Calculated properties

With r2SCANh, we obtain for Mg3 Mn1 O4 (Pm-3m) a theoretical band gap of 3.33 eV. With mBJ, we obtain for Au2 Cs2 Hf1 S1 Se3 (P1) (using the Cs2Ag2HfSe3S cell parameters) a theoretical band gap of 1.69 eV.